Computed values

Cs2NiSnF6 (Fm-3m, no. 225) was studied in r2SCAN+U, where its formation energy equals -2.61 eV/atom.
Within r2SCAN, Sr2BC2N2(CN) (P21/m, no. 11) is found to have a formation energy of -0.41 eV/atom.